| Compound | Space group | Functional | Remark | Result |
|---|---|---|---|---|
| Li$_2$YAsO | #123 | r2SCAN | - | calculated least direct gap 0.27 eV |
| C31H26N2O4S2 | P1 | HSE06 | - | calculated least direct gap 1.70 eV; calculated band gap with spin-orbit coupling 1.70 eV |
| Ag2TiF8 | P-3m1 | r2SCAN | - | calculated least direct gap 0.90 eV |
| C$_{30}$H$_{22}$ | #2 | HSE06 | - | calculated least direct gap 3.90 eV; calculated band gap with spin-orbit coupling 3.82 eV |
| Li$_3$MnO$_2$F$_2$ | #65 | HSE06 | - | calculated least direct gap 4.80 eV |
| TlHgF$_6$ | #2 | HSE06 | - | calculated least direct gap 2.02 eV; calculated band gap with spin-orbit coupling 1.93 eV |
| C14H13CuN3OS | P-1 | HSE06 | - | calculated least direct gap 2.96 eV |
| In$_4$Se$_5$S | #12 | HSE06 | - | calculated least direct gap 0.53 eV; calculated band gap with spin-orbit coupling 0.30 eV; calculated least direct gap with spin-orbit coupling 0.48 eV |
| Ge$_3$As$_2$Te$_6$ | #166 | GW (G0W0@HSE06) | - | calculated least direct gap 0.53 eV; quasiparticle weight at valence top 0.78; quasiparticle weight at conduction bottom 0.77; calculated band gap with spin-orbit coupling 0.32 eV; calculated least direct gap with spin-orbit coupling 0.32 eV |
| LiInNb$_3$Cl$_9$ | #2 | HSE06 | - | calculated least direct gap 1.44 eV; calculated band gap with spin-orbit coupling 1.38 eV |
| Ni$_3$Mn$_3$Te$_2$O$_{16}$ | #8 | HSE06 | - | calculated least direct gap 1.81 eV; calculated band gap with spin-orbit coupling 1.38 eV |
| Na$_4$PoS | #141 | r²SCAN+rVV10 | - | calculated least direct gap 2.07 eV; calculated band gap with spin-orbit coupling 1.63 eV |
| Rb2PbCdBr6 | Fm-3m | r²SCAN+rVV10 | - | calculated least direct gap 3.08 eV; calculated band gap with spin-orbit coupling 2.03 eV |
| Dy$_2$Te$_4$SO$_{14}$ | #2 | HSE06 | 4f levels left out | calculated least direct gap 4.93 eV; calculated band gap with spin-orbit coupling 4.87 eV; calculated least direct gap with spin-orbit coupling 4.89 eV |
| Sr$_8$AuBi$_5$ | #82 | HSE06 | - | calculated least direct gap 1.20 eV; calculated band gap with spin-orbit coupling 0.54 eV; calculated least direct gap with spin-orbit coupling 0.68 eV |
| Na$_3$Ce$_2$NpN$_6$ | #12 | HSE06 | - | calculated least direct gap 2.46 eV; calculated band gap with spin-orbit coupling 2.16 eV; calculated least direct gap with spin-orbit coupling 2.18 eV |